We ran DD-PBE0 on an O vacancy trapping two H in amorphous InGaZnO4 prepared by cooling at 3 K/ps (remark: a learned potential made the glass; not checked against measurements) and found that its standard deviation over sites of the transition level (+2/0) is 0.20 eV and its standard deviation over sites of the transition level (+2/0, after any downhill hop at each charge) is 0.24 eV.